DFT results

CaSn2O5 [Cmcm], neutral oxygen vacancy defect (Vac_O) (4-fold site), 48-atom cell by r²SCAN → theoretical maximum gap around the Fermi energy 1.068 eV, theoretical E_gap (HOMO-LUMO) 0.914 eV
In3GaAl2N6 [R3], neutral indium vacancy defect (Vac_In), 24-atom cell by LDA (remark: doubtful) → theoretical maximum gap around the Fermi energy 0.256 eV